Simulation summary

rock-salt scandium nitride (space group Fm-3m, No. 225) by DFT-PBEsol => density of states at the Fermi level 0.025 states/eV per atom, shear modulus (Hill average) 167.2 GPa, Young's modulus (Hill average) 397.9 GPa, elastic constant C11 429.4 GPa, elastic constant C12 106.5 GPa, elastic constant C44 171.1 GPa
Pd₃Ir (space group P-6m2, No. 187), at 2 GPa by SCAN => density of states at the Fermi level 1.657 states/eV per atom
La2NiZnS6 (space group R-3), at 1 GPa by DFT-PBE => density of states at the Fermi level 0.439 states/eV per atom
RuBN₂ (space group P-6m2, No. 187) by DFT-PBE => density of states at the Fermi level 0.286 states/eV per atom, mean Fermi velocity 5.199 10⁵ m/s
Zr2HfCN2 (space group I4/mmm) by DFT-PBEsol => density of states at the Fermi level 0.267 states/eV per atom
BiHgK₂F₆ (space group Fm-3m, No. 225), constrained to the Rb₂HgBiF₆ lattice by revTPSS => density of states at the Fermi level 0.324 states/eV per atom
Al₄C₂Ge (space group R3m, No. 160), at 6 GPa by DFT (r2SCAN) (remark: doubtful: the k-mesh, or the interpolation on it, may be too coarse) => density of states at the Fermi level 0.268 states/eV per atom
InBi (space group Pmmn) by LDA (VWN) => density of states at the Fermi level 0.447 states/eV per atom, mean Fermi velocity 10.33 10⁵ m/s
NbTaTi₂Si₂Ge₂ (space group Pmm2, No. 25) by BLYP => density of states at the Fermi level 0.491 states/eV per atom
body-centered cubic titanium by DFT-PBE => density of states at the Fermi level 2.180 states/eV per atom, mean Fermi velocity 3.013 10⁵ m/s
HgSiN₂ (space group P-6m2, No. 187) by vdW-DF => density of states at the Fermi level 0.490 states/eV per atom, mean Fermi velocity 3.165 10⁵ m/s
manganese sulfide (space group P6₃/mmc, No. 194) by WC => density of states at the Fermi level 0.086 states/eV per atom, largest spin moment on one atom 3.676 μB; vs experiment: MnS (α, Fm-3m): ordered moment 5 μB (for Mn, low temperature, neutron diffraction)
Ga₂STe₂ (space group R3m, No. 160) by DFT (LDA) => density of states at the Fermi level 0.395 states/eV per atom
VCr2Sn (space group Ama2) by DFT-PBE => density of states at the Fermi level 0.432 states/eV per atom
Nb3CrN4 (space group Imm2), at 3 GPa by optB88-vdW => density of states at the Fermi level 0.357 states/eV per atom
Ni₂SiAs (space group Pmn2₁, No. 31), constrained to the Ni₂GaAs lattice by DFT (r2SCAN) (remark: doubtful) => density of states at the Fermi level 0.398 states/eV per atom
SnPb₂Hg (space group Cm, No. 8), at 1.5 GPa by DFT (r2SCAN) => density of states at the Fermi level 0.484 states/eV per atom, mean Fermi velocity 10.60 10⁵ m/s
In₂AgN (space group P4/mmm, No. 123) by DFT-PBEsol => density of states at the Fermi level 0.349 states/eV per atom, elastic constant C11 70.41 GPa, elastic constant C12 42.09 GPa, elastic constant C13 33.23 GPa, elastic constant C33 140.4 GPa, elastic constant C44 0.92 GPa
B2 MnNi (space group Pm-3m, No. 221), at 4 GPa by DFT (r2SCAN) => density of states at the Fermi level 0.541 states/eV per atom, mean Fermi velocity 4.475 10⁵ m/s, spin polarisation near the Fermi level -46.10 %, largest spin moment on one atom 3.805 μB
hexagonal GaTe (space group P63/mmc) by PBEsol+D3(BJ) => density of states at the Fermi level 0.016 states/eV per atom
face-centered cubic ruthenium by WC => density of states at the Fermi level 1.107 states/eV per atom, mean Fermi velocity 6.633 10⁵ m/s
rhodium aluminide (space group P-6m2, No. 187), constrained to the RhCo lattice by AM05 => density of states at the Fermi level 0.573 states/eV per atom, mean Fermi velocity 6.225 10⁵ m/s
TiTa (space group P3m1) by DFT-PBEsol => density of states at the Fermi level 1.487 states/eV per atom
WS3 (space group Pm-3m) by DFT (r2SCAN) => density of states at the Fermi level 0.610 states/eV per atom